[HSE06 ΔSCF] pseudomorphic AlAs layer on a GaAs(001) substrate, mean line of the regular Ga atoms inside the GaAs in a stack (remark: one small model of the interface): Ga 2p binding-energy shift from gaseous GaCl3, with the solid referenced to the VBM of GaAs and the gas to the vacuum level = -9.66 eV